DFT results

Calculations on the gas-phase reaction In(iPr-amd) + H2O → In(OH) + HiPr-amd (iPr-amd: N,N'-diisopropylacetamidinato) with ωB97M-V//PBE0-D3(BJ) (remark: not checked against measurements) yield a reaction Gibbs free energy at 298 K and 1 bar of 7 kJ mol⁻¹, a reaction Gibbs free energy at 500 K and 1 bar of 0.0 kJ mol⁻¹ and a reaction Gibbs free energy at 700 K and 1 bar of -8 kJ mol⁻¹.